Q: What does ωB97M-V//r2SCAN+rVV10 give for Zr(OiPr)4 adsorbed on α-cristobalite SiO2(101) with 4.9 single silanols per nm² (coverage 0.61 per nm², intact) (remark: the same calculation in r2SCAN+rVV10 missed its lab check; counts from the monomer, though the vapour can be largely dimers; at best metastable, as a reacted form is lower in r2SCAN+rVV10)?
A: The adsorption energy (negative if bound) is -1.67 eV.

Task: estimate the optB88-vdW//rev-vdW-DF2 result for SiH4 adsorbed on the Mo(110) surface (remark: the same calculation in rev-vdW-DF2 missed its lab check; some starts fell apart, so it may be short-lived).
Answer: adsorption energy (negative if bound) -2.26 eV

Q: What does ωB97M-V//r2SCAN+rVV10 give for SiMe3(OMe) adsorbed on fluorinated α-Al2O3(0001), with 15.3 bridging F per nm² (coverage 0.73 per nm², intact) (remark: not checked against measurements)?
A: The adsorption energy (negative if bound) is -0.45 eV.

Q: What does HSE06-D3//r2SCAN+rVV10 give for Mo(CO)6 on Si(111) whose top Si atoms each carry one CH3 (associative (non-dissociative) adsorption at 0.87 nm⁻²) (remark: not checked against measurements)?
A: The adsorption energy (negative if bound) is -0.37 eV.

Q: What does HSE06-D3//r2SCAN+rVV10 give for hydroxylated monoclinic HfO2(-111) (2.3 terminal OH and 2.3 bridging OH per nm²) with adsorbed C2H6 (associative (non-dissociative) adsorption at 0.76 nm⁻²) (remark: not checked against measurements)?
A: The adsorption energy (negative if bound) is -0.42 eV.

Task: estimate the RPBE-D3//r2SCAN+rVV10 result for CF3COOH adsorbed on amorphous Si2N2O with 1.7 NH2, 3.4 OH and 3.4 NH per nm² (coverage 0.85 per nm², intact) (remark: not checked against measurements; one small patch, and a learned potential made the glass; the surface is metastable, as it has a lower form; at best metastable, as a reacted form is lower in r2SCAN+rVV10).
Answer: adsorption energy (negative if bound) -0.77 eV

Task: estimate the ωB97M-V//r2SCAN+rVV10 result for TaCl5 on free-standing monolayer MoS2 with 1/16 of the top-layer S atoms removed (associative (non-dissociative) adsorption at 0.72 nm⁻²) (remark: not checked against measurements).
Answer: adsorption energy (negative if bound) -0.72 eV

Q: What does rev-vdW-DF2 give for SiH3(NEt2) adsorbed on bare NiSi(010), in the setting Pnma, whose b is the shortest axis (associative (non-dissociative) adsorption at 0.89 nm⁻²) (remark: not checked against measurements; may include a relaxation of the slab itself; the thin slab distorts; the surface is metastable, as it has a lower form)?
A: The adsorption energy (negative if bound) is -1.98 eV.

Q: What does vdW-DF2 give for Mo(NtBu)2(NMe2)2 adsorbed on bare TiN(100) (associative (non-dissociative) adsorption at 0.56 nm⁻²) (remark: the same calculation in r2SCAN+rVV10 missed its lab check)?
A: The adsorption energy (negative if bound) is -2.74 eV.

Q: What does r2SCAN+rVV10 give for aniline adsorbed on bare θ-TaN(0001), ending in Ta (associative (non-dissociative) adsorption at 1.12 nm⁻²) (remark: this method missed its lab check; the surface is metastable, as it has a lower form)?
A: The adsorption energy (negative if bound) is -4.64 eV.

Q: What does ωB97M-V//r2SCAN+rVV10 give for CF4 adsorbed on hydroxylated bixbyite Y2O3(111), with 3.1 bridging OH per nm² (coverage 0.52 per nm², intact) (remark: not checked against measurements)?
A: The adsorption energy (negative if bound) is -0.37 eV.

Q: What does rev-vdW-DF2//r2SCAN+rVV10 give for Al(NMe2)3 adsorbed on hydroxylated monoclinic ZrO2(-111), with 4.5 bridging OH per nm² (coverage 0.75 per nm², intact) (remark: not checked against measurements; counts from the monomer, though the vapour can be largely dimers; a bond of the surface opens)?
A: The adsorption energy (negative if bound) is -2.91 eV.

Q: What does HSE06-D3//r2SCAN+rVV10 give for ZrCl4 adsorbed on bare AlN(10-10) (coverage 1.08 per nm², intact) (remark: not checked against measurements)?
A: The adsorption energy (negative if bound) is -5.85 eV.

Task: estimate the r2SCAN+rVV10 result for Zr(NMe2)4 adsorbed on bare rutile TiO2(110) (associative (non-dissociative) adsorption at 0.87 nm⁻²) (remark: not checked against measurements; partly dissociated, with a bond stretched by over 18%; the gap nearly closes, so it's sensitive to the cell and method; depends on the slab's thickness; at best metastable, as a reacted form is lower in r2SCAN+rVV10).
Answer: adsorption energy (negative if bound) -2.86 eV

Task: estimate the CCSD(T)-corrected RPA+rSE//r2SCAN+rVV10 result for AlMe3 adsorbed on amorphous Si3N4 with 4.3 F and 4.3 NH per nm² (associative (non-dissociative) adsorption at 0.86 nm⁻²) (remark: not checked against measurements; one small patch, and a learned potential made the glass; counts from the monomer, though the vapour can be largely dimers; the surface is metastable, as it has a lower form).
Answer: adsorption energy (negative if bound) -0.99 eV

Task: estimate the r2SCAN+rVV10 result for HF/Ge(111)-(2×2) adatom/rest-atom reconstruction (bare) (associative (non-dissociative) adsorption at 0.60 nm⁻²) (remark: this method missed its lab check).
Answer: adsorption energy (negative if bound) -0.32 eV

Task: estimate the ωB97M-V//r2SCAN+rVV10 result for H2O adsorbed on OH-terminated amorphous Ta2O5 (4.7 OH nm⁻²) (associative (non-dissociative) adsorption at 0.79 nm⁻²) (remark: not checked against measurements; one small patch, and a learned potential made the glass; the surface is metastable, as it has a lower form).
Answer: adsorption energy (negative if bound) -0.81 eV

Task: estimate the RPBE-D3//r2SCAN+rVV10 result for EtOH adsorbed on Si0.5Ge0.5(100)-(2×1), with one H on each dimer atom (associative (non-dissociative) adsorption at 0.82 nm⁻²) (remark: not checked against measurements; one random arrangement of the alloy).
Answer: adsorption energy (negative if bound) -0.29 eV

Q: What does ωB97M-V//r2SCAN+rVV10 give for CF2 adsorbed on diamond(100)-(2×1), with one H on each dimer atom (coverage 0.99 per nm², intact) (remark: not checked against measurements)?
A: The adsorption energy (negative if bound) is -0.16 eV.

Task: estimate the optB88-vdW//rev-vdW-DF2 result for cyclo[C(CH2CH3)CH2CH2CH2CH2CH] adsorbed on Ru(10-11) (remark: the same calculation in rev-vdW-DF2 missed its lab check).
Answer: adsorption energy (negative if bound) -1.53 eV and formation energy (against CH4(g) and H2(g)) 4.79 eV

Task: estimate the rev-vdW-DF2//r2SCAN+rVV10 result for TiCl4 adsorbed on bare GaAs(110) (coverage 0.74 per nm², intact) (remark: the same calculation in r2SCAN+rVV10 missed its lab check).
Answer: adsorption energy (negative if bound) -0.71 eV

Task: estimate the optB88-vdW//rev-vdW-DF2 result for H2O on the Al-terminated (100) surface of RuAl (remark: the same calculation in rev-vdW-DF2 missed its lab check).
Answer: adsorption energy (negative if bound) -0.60 eV

Q: What does r2SCAN+rVV10//rev-vdW-DF2 give for CO* on N-precovered Rh(111), 4.0 N nm⁻² (simulation cell of 1.01 nm² in the surface plane) (remark: the same calculation in rev-vdW-DF2 missed its lab check on clean surfaces; the slab's lower magnetic state isn't used)?
A: The adsorption energy (negative if bound) is -2.09 eV and the change in adsorption energy from the clean surface (positive if weaker) is 0.21 eV.

Q: What does HSE06-D3//r2SCAN+rVV10 give for SiMe3(NHSiMe3) adsorbed on fluorinated wurtzite ZnO(10-10), with 11.9 F per nm² (coverage 0.50 per nm², intact) (remark: not checked against measurements; the surface is metastable, as it has a lower form; a bond of the surface opens)?
A: The adsorption energy (negative if bound) is -1.63 eV.

Q: What does rev-vdW-DF2 give for SiBr3N(CH3)2 on Si-terminated h-MoSi2(10-11) (remark: this method missed its lab check)?
A: The adsorption energy (negative if bound) is -0.73 eV and the formation energy (against CH4(g), NH3(g), SiH4(g), HBr(g) and H2(g)) is -1.68 eV.

Q: What does rev-vdW-DF2 give for SiI3CH2CHCH2 adsorbed on Co/Si-terminated CoSi(100) (remark: this method missed its lab check)?
A: The adsorption energy (negative if bound) is -2.40 eV and the formation energy (against CH4(g), SiH4(g), HI(g) and H2(g)) is -1.60 eV.